r²SCAN predicts that Ba3TcO6 (#12) has a formation energy of -2.51 eV/atom. GLLB-SC gives Ba2SrTeO6 (#148) a calculated band gap in GLLB-SC of 6.29 eV. r²SCAN gives a Ti6Ga2N(0001) slab (#164) a work function of 4.20 eV. r²SCAN predicts that a TiV8W3(10-13) slab (#156) has a surface energy of 3.11 J/m2. r²SCAN, with faces that a learned potential relaxed and DFT didn't gives CaAuGe (Pnma) a formation energy of a 5 nm particle, from slabs that a learned potential relaxed and DFT didn't of -0.608 eV per atom. r²SCAN with the RPA's correction gives a neutral N monovacancy (V(N)) in ScTiN2 (#166) an energy of a vacancy of N with the RPA's correction of 3.74 eV. r²SCAN gives SrLaCuSe3 (Pnma) a density of 5.78 g/cm³, an energy above competing phases of 13 meV/atom and a cohesive energy of 4.69 eV/atom. PBEsol predicts that Ho3GeSi4 (#190) has a formation energy of -0.75 eV/atom. r²SCAN+rVV10 predicts that Dy3ZrN4 (#65) has a shear modulus of 151 GPa and a Young's modulus of 363 GPa. r²SCAN+rVV10 predicts that the (100) surface of Cu2HgGeTe2Se2 (C2) has an ionization energy of 4.86 eV. r²SCAN gives Ba6La2Ga4O15 (#9) a shear modulus of 41 GPa and a Young's modulus of 107 GPa. r²SCAN+U predicts that RbNa2CrO4 (#121) has a shear modulus of 21 GPa and a Young's modulus of 56 GPa. r²SCAN+U predicts that Ba6Mn5O16 (#64) has a bulk modulus of 100 GPa. PBEsol gives Sc4Sn3 (#220) a volume of 23.1 Å³/atom. r²SCAN predicts that Ag2SnTe2S (Cmc21) has a volume of 30.2 Å³/atom. r²SCAN+rVV10 gives NaBiGeTe3 (#156) a net magnetic moment of 0.00 μB/atom. r²SCAN gives an YPdCd2(131) slab (#63) a surface energy of 1.11 J/m2. r²SCAN gives FeCo6Ga5 (#65) a bulk modulus of 181 GPa. r²SCAN+rVV10 gives Re3Se4Cl (P-1) (gap: G0W0, wavelength: 589, thickness: 500) a calculated Kane energy of the transition across the least direct gap of 0.81 eV. r²SCAN gives LiCuP (#129) a bulk modulus of 66 GPa. r²SCAN+rVV10 predicts that Y2InSe (#63) has a formation energy of -1.35 eV/atom. r²SCANh gives Ag8Zn16B8O31Te (#8) a calculated band gap of 1.22 eV. r²SCAN gives a neutral Cd vacancy in CuCd2InS4 (I-42m) a change of the net moment by a vacancy of 1.16 μB. r²SCAN predicts that an Ag2HgGeSe3S(010) slab (#8) (remark: on (010), next to Hg and Se) has a barrier to splitting adsorbed H2 in r2SCAN of 0.98 eV, a barrier to splitting gaseous H2 in r2SCAN of 0.925 eV and a transition-state energy for splitting H2 in r2SCAN of 0.92 eV. r²SCAN+rVV10 gives Ca2SbH (#129) a density-of-states mass of the electrons of 0.83 mₑ, a density-of-states mass of the holes of 0.71 mₑ, an electrons' least distance to the next band, among the states near their edge of 0.00 eV, an electron mass in the lightest direction of 0.40 mₑ, an electron mass in the heaviest direction of 0.58 mₑ and a distance from the electrons' edge to the other spin's of 0.00 eV. r²SCAN+rVV10 predicts that Ga3Rh(NO2)4(NO3)16 (P1) has a net magnetic moment of 0.00 μB/atom. LDA predicts that Li8Ag5 (#217) (compare: mixture) has a volume in LDA of 15.21 Å³ per atom and a formation energy in LDA of -0.206 eV per atom. HSE06 predicts that SmCrO4Cl (#12) (remark: 4f levels left out) has a calculated least direct gap of 2.94 eV and a calculated band gap with spin-orbit coupling of 2.59 eV. r²SCAN predicts that LaCuSb2 (#129) has a density of 7.37 g/cm³, an energy above competing phases of -12 meV/atom, a cohesive energy of 4.06 eV/atom and a states at Fermi level of 0.37 per eV per atom. r²SCAN predicts that Ce2Ni3Ru3B4 (#10) has a net magnetic moment of 0.09 μB/atom. r²SCAN gives a C40 HfSn2(0001) slab a work function of 4.01 eV. r²SCAN gives Ir3Ge7 (Im-3m) a mean energy of a set of vacancies of 0.93 eV.